| compound | symmetry | theory | remark | ΔE relative to I4/mmm [meV per atom] |
|---|---|---|---|---|
| Ta2O5 | Pmmn | DFT (PBE) | doubtful: it includes the strain energy of another functional's geometry | -111.2 |
| monoclinic Nb2O5 | P2/m | r2SCAN meta-GGA | - | -137.4 |